{"compound": "an N vacancy near the interface of Al2O3 on GaN(0001)", "system": "1.5 Å into the GaN from interface 1, the Ga face, (0001), of GaN against Al2O3, at a site bonded to 4 Ga", "method": "HISS", "remark": "one site in one model; the defect moves or rebonds away from this site; includes a wider rearrangement of the stack; the same calculation in HSE06 missed its lab check", "thermodynamic charge transition level ε(+1/-1) referenced to the GaN valence band maximum [eV]": 3.90}
{"compound": "near-interface Ga dangling bond backed by three N, SiO₂ on GaN(1-100)", "system": "0.6 Å into the GaN from interface 1", "method": "HSE06", "remark": "one site in one model; this method failed its lab check on Si and SiC", "thermodynamic charge transition level ε(+1/0) referenced to the GaN valence band maximum [eV]": 2.85, "E_CBM(GaN) − ε(+1/0) [eV]": 0.36, "(+1/0) charge transition level above the VBM of amorphous SiO₂ [eV]": 3.74, "thermodynamic transition level (+1/0), energy below the conduction band minimum of amorphous SiO₂ [eV]": 3.73}